{"compound": "gas-phase reaction Sn(triaz)2 → Sn(triaz) + triaz", "system": "triaz: 1,3-diisopropyltriazenido", "method": "a collision-limit estimate on PBE0-D3(BJ)", "remark": "not checked against measurements", "log10 k_∞ (s⁻¹), upper bound, 200 °C": -8.3, "log10 k_∞ (s⁻¹), upper bound, 300 °C": -3.0, "log10 k_∞ (s⁻¹), upper bound, 400 °C": 0.7}
{"compound": "two-atom system of uncharged C and S in free space", "system": "lowest potential curve found, separated-atom asymptote set to zero", "method": "scalar-relativistic MP2", "remark": "not checked against measurements", "interaction energy ΔE_int at 0.8 Å [eV]": 63.95, "interaction energy ΔE_int at 0.9 Å [eV]": 34.55, "interaction energy ΔE_int at 1 Å [eV]": 15.92, "interaction energy ΔE_int at 1.1 Å [eV]": 4.686, "interaction energy ΔE_int at 1.2 Å [eV]": -1.807, "interaction energy ΔE_int at 1.3 Å [eV]": -5.328}
{"compound": "clean InN(10-10)", "system": "reaction Ga (adatom) + In (top layer) → Ga (top layer) + In (adatom) (an adatom's exchange into the top layer), 1.61 nm² cell", "method": "transition-state theory on r²SCAN+rVV10", "remark": "not checked against measurements", "log10 k (k in s⁻¹) at 400 °C": 4.2, "log10 k (k in s⁻¹) at 550 °C": 5.6, "log10 k (k in s⁻¹) at 700 °C": 6.5}
{"compound": "amorphous In-Ga-Zn oxide (In:Ga:Zn = 3:1:2)", "system": "In atom (bonded to 6 O; 3.53 Å from the defect) at an O vacancy (charge +2; the missing O was bonded to 3 In and 1 Zn; nearest metals In at 2.4 Å, In at 2.5 Å, In at 2.6 Å, Zn at 2.8 Å and In at 3.5 Å)", "method": "LAK on r²SCAN geometries", "remark": "such values missed their lab check, which had only other elements; a learned potential made the glass", "nuclear quadrupole interaction constant C_Q(¹¹⁵In) [MHz]": 191}
{"compound": "Cu", "system": "Cu-vacancy-assisted migration of Cu-site Ge, path: the lowest for long-range travel", "method": "PBEsol", "remark": "a rival form or path lies close; this method missed its lab check", "E_m(ΔV/V_0 = -1.5%, hydrostatic strain) [eV]": 0.853, "E_m(ΔV/V_0 = +1.5%, hydrostatic strain) [eV]": 0.797, "migration energy at -2% biaxial strain in the (111) plane for the most favorable orientation [eV]": 0.852, "migration energy at +2% biaxial strain in the (111) plane for the most favorable orientation [eV]": 0.752, "lowest migration barrier over all orientations with uniaxial stress along [100] giving -1% strain [eV]": 0.799, "lowest migration barrier over all orientations with uniaxial stress along [100] giving +1% strain [eV]": 0.767}
{"compound": "bare Ru(0001) vs. methylated amorphous SiO2 standing in for SiOCH, σ(Si-CH3) = 2.8 nm⁻², σ(OH) = 1.4 nm⁻²", "system": "initial uptake of (2,4-dimethylpentadienyl)(ethylcyclopentadienyl)ruthenium after the inhibitor butylphosphonic acid (100 Pa; a layer with a one-molecule gap in each cell wherever it stays, which leaves SiOCH with none), under 10 Pa of precursor", "method": "transition-state theory on r²SCAN+rVV10 (no better than guessing on published processes)", "remark": "this method missed its lab check on sticking probabilities; first steps on ideal surfaces, not a film's selectivity; one patch of a glass that a learned potential made; the limits are for a further step that takes 1 s or no time; the slab may have a lower form; this approach missed its lab check on selectivity; uptake on Ru(0001) is rough; uptake on SiOCH may be too low", "lower bound on the uptake rate on Ru(0001) relative to that on SiOCH at 150 °C, as log10": -23.6, "upper limit of log10 of the uptake rate on Ru(0001) over that on SiOCH at 150 °C": -22.1}
{"compound": "NH2/H-terminated Si(100)-(2×1) (one of each per dimer, all NH2 on the same side of the dimer row)", "system": "O atom (in H2O, which has no bond to the surface; bonded to 2 H; accepting an H bond from N, donating an H bond to N) of reacted H2O2 (split into H2O (with no bond to the surface) and O (on Si)), adsorbed at a surface density of 0.85 × 10¹⁴ per cm²", "method": "r²SCAN+rVV10", "remark": "other products may be lower", "smallest bonded O–H distance [angstrom]": 0.96, "longest O–H bond length [angstrom]": 0.98, "d(H···A) of the H-bond accepted from N [angstrom]": 2.06, "H···A contact length of the donated hydrogen bond (A = N) [angstrom]": 1.91, "z − z(top heavy atom of the adsorbate-free surface) [angstrom]": 1.5}
{"compound": "IrAl", "space_group": "Pm-3m, #221", "system": "Al vacancy at the antiphase boundary on (110), displacement vector 1/2[1-11], after lateral displacement from the ideal structure", "method": "r2SCAN", "relaxation volume far from the fault [Å3]": -7.2}
{"compound": "(101) facet of SiO2 in the α-cristobalite phase capped with 4.9 F per nm²", "system": "Al atom (bonded to 3 Cl, and to F of the surface) of intact adsorbed AlCl3, adsorbed at a surface density of 0.61 × 10¹⁴ per cm²", "method": "r²SCAN on r²SCAN+rVV10 geometries", "Al Bader charge (ground state) [e]": 2.40, "Bader charge of Al with the core hole (hole charge included) [e]": 2.61, "core-hole-induced increase in the adsorbate's Bader electron count (overestimates CT)": 0.08}
{"compound": "CF2 + Cl⁺ + 2e⁻ channel in the electron ionization of gas-phase CF2Cl", "method": "B2GP-PLYP-D3(BJ)//ωB97X-D3(BJ)", "remark": "not checked against measurements", "thermodynamic threshold (T = 0 K) [eV]": 14.98}
{"compound": "C-doped SiGe (F-43m, 3.7×10²⁰ cm⁻³, 1.56% of Ge sites substituted)", "system": "ordered alloy, neutral dopants in a periodic supercell, undoped r2SCAN lattice parameters, without SOC", "method": "TASK on r²SCAN geometries", "remark": "not checked against measurements", "calculated band gap of the pristine host [eV]": 1.106}
{"compound": "the reaction RhCl(PF3)2* + H* → Rh(PF3)2* + HCl* on Al/Rh-terminated RhAl(110)", "method": "rev-vdW-DF2", "remark": "this method missed its lab check; only an estimate, as no saddle converged; the top lies below the separated reactants or products", "reaction barrier referenced to the separately adsorbed reactants [eV]": 0.54}
{"compound": "O_i in a-In-Ga-Zn-O (In:Ga:Zn = 2:3:1)", "system": "at the position where it settles into a peroxide moiety at charge 0, one O bridging In atoms at 2.16 and 2.26 Å, the other bridging In atoms at 2.16 and 2.24 Å", "method": "DD-PBE0", "remark": "a learned potential made the glass; not checked against measurements, and a related check on crystals missed; one site in one model", "(2−/0) level's depth below the conduction band minimum [eV]": 1.82, "(2−/0) level relative to the valence band maximum [eV]": 1.88}
{"compound": "amorphous InGaZnO4 of low density (4.75 g/cm³)", "system": "O atom (bonded to 1 In, 1 Ga and 1 Zn; 2.62 Å from the defect) at an O vacancy (charge 0; the missing O was bonded to 1 In, 1 Ga and 1 Zn; nearest metals In at 1.5 Å, Zn at 1.7 Å, Ga at 2.7 Å, Zn at 2.9 Å and Zn at 3.5 Å)", "method": "LAK on r²SCAN geometries", "remark": "such values missed their lab check; a learned potential made the glass; includes a lasting rearrangement of the glass", "¹⁷O C_Q [MHz]": 4.68}
{"compound": "gas-phase dissociation Zn(OtBu)2⁺ → Zn(OtBu)⁺ + OtBu", "method": "ωB97M-V//ωB97X-D3(BJ)", "remark": "not checked against measurements", "0 K dissociation energy [eV]": 2.80}
{"compound": "IrSi", "space_group": "Pnma, #62", "system": "N_i diffusion", "method": "PBEsol on rescaled r²SCAN geometries", "remark": "not checked against measurements; reaching this path from the most stable site may cost more", "migration energy E_m along [010] excluding zero-point energy [eV]": 1.12, "activation energy for migration parallel to [010] including r2SCAN zero-point energy [eV]": 1.08}